Calculated properties

According to RPBE at r²SCAN's lattice, Mg on Si's site next to Mg on Si's site in beta-Si3N4 (P63/m) (charge -2, C1 symmetry) (remark: the defect has a further local mode, which wasn't calculated; further local modes may be missing) has a mean separation of the defect's magnesium atom from 3 neighbouring nitrogen atoms of 1.924 Å.